CoFeRhS$_4$ (space group P4$_1$22) by r²SCAN → field gradient Vzz (Rh) -1.70 ×10²¹ V/m², field gradient's asymmetry (Rh) 0.48
BaRhSn$_2$ (space group Cmcm) by r²SCAN → field gradient Vzz (Sn) 8.69 ×10²¹ V/m², field gradient's asymmetry (Sn) 0.43
Rb2AuBr (space group Cmcm) by r²SCAN+rVV10 → field gradient Vzz (Br) 0.33 ×10²¹ V/m², field gradient's asymmetry (Br) 0.82, quadrupole coupling size (Br) 2.49 MHz, highest NQR line (Br) 1.38 MHz
NiPu$_2$ZrS$_5$ (space group Cmc2$_1$) by r²SCAN → field gradient Vzz (Ni) 2.68 ×10²¹ V/m², field gradient's asymmetry (Ni) 0.36, quadrupole coupling size (Ni) 10.5 MHz, highest NQR line (Ni) 5.36 MHz, field gradient Vzz (Zr) -4.03 ×10²¹ V/m², field gradient's asymmetry (Zr) 0.79
K8CaSe6 (space group I-42m) by r²SCAN+rVV10 → field gradient Vzz (K) -0.76 ×10²¹ V/m², field gradient's asymmetry (K) 0.67, quadrupole coupling size (K) 1.10 MHz, highest NQR line (K) 0.592 MHz, field gradient Vzz (Ca) 3.10 ×10²¹ V/m², field gradient's asymmetry (Ca) 0.00
AgZnGaAl$_2$ (space group P2$_1$/m) by r²SCAN → field gradient Vzz (Ag) -3.17 ×10²¹ V/m², field gradient's asymmetry (Ag) 0.21, field gradient Vzz (Zn) 2.65 ×10²¹ V/m², field gradient's asymmetry (Zn) 0.46, quadrupole coupling size (Zn) 7.81 MHz, highest NQR line (Zn) 2.26 MHz
Y2Pt4ZnSn3 (space group P-4m2) by r²SCAN → field gradient Vzz (Y) 5.20 ×10²¹ V/m², field gradient's asymmetry (Y) 0.24, field gradient Vzz (Zn) -1.79 ×10²¹ V/m², field gradient's asymmetry (Zn) 0.00, quadrupole coupling size (Zn) 5.29 MHz, highest NQR line (Zn) 1.59 MHz
YCu$_2$O$_4$ (space group I4$_1$/a) by r²SCAN → field gradient Vzz (O) 9.37 ×10²¹ V/m², field gradient's asymmetry (O) 0.69, quadrupole coupling size (O) 5.80 MHz, highest NQR line (O) 1.61 MHz
MgIr$_6$P$_4$ (space group P$\bar{6}$m2) by r²SCAN → field gradient Vzz (Mg) -0.18 ×10²¹ V/m², field gradient's asymmetry (Mg) 0.00, quadrupole coupling size (Mg) 0.844 MHz, highest NQR line (Mg) 0.253 MHz
LiTlSrCl4 (space group P21/m) by r²SCAN+rVV10 → field gradient Vzz (Li) -0.045 ×10²¹ V/m², field gradient's asymmetry (Li) 0.46, quadrupole coupling size (Li) 0.043 MHz, highest NQR line (Li) 0.022 MHz, field gradient Vzz (Tl) -6.04 ×10²¹ V/m², field gradient's asymmetry (Tl) 0.43
NpOsPN (space group P4/nmm) by r²SCAN → field gradient Vzz (P) -1.73 ×10²¹ V/m², field gradient's asymmetry (P) 0.00, field gradient Vzz (N) 1.18 ×10²¹ V/m², field gradient's asymmetry (N) 0.00, quadrupole coupling size (N) 0.583 MHz, highest NQR line (N) 0.437 MHz
La$_6$Al$_2$SiSe$_{14}$ (space group P3) by r²SCAN+rVV10 → field gradient Vzz (Si) -0.41 ×10²¹ V/m², field gradient's asymmetry (Si) 0.00